{"compound": "NiPd2TiGe2", "space_group": "#115", "method": "r2SCAN", "E_f [eV atom⁻¹]": -0.32}
{"compound": "Ta2ZnTiLa2O2", "space_group": "#115", "method": "HSE06", "E_f [eV atom⁻¹]": -0.61}
{"compound": "Fe2Co4AlGa", "space_group": "P4/nmm", "method": "r2SCAN", "E_f [eV atom⁻¹]": -0.35}
{"compound": "Cd2GeS4", "space_group": "#121", "method": "vdW-DF-cx", "remark": "doubtful: it includes the strain energy of another functional's geometry", "E_f [eV atom⁻¹]": -0.56}
{"compound": "Sn2C9Si5", "space_group": "R3m", "method": "BEEF-vdW", "remark": "doubtful: it includes the strain energy of another functional's geometry", "E_f [eV atom⁻¹]": 0.82}
{"compound": "Hf2PtNiSi2", "space_group": "R3m", "method": "mBEEF", "E_f [eV atom⁻¹]": -0.95}
{"compound": "ZnCd2Mg3Te6", "space_group": "#115", "method": "PET-OMAD-S (machine-learned potential)", "E_f [eV atom⁻¹]": -0.60}
{"compound": "Mo3ZrS5Te3", "space_group": "#156", "method": "MACE-MPA-0 (machine-learned potential)", "remark": "doubtful: it includes the strain energy of another functional's geometry", "E_f [eV atom⁻¹]": -0.67}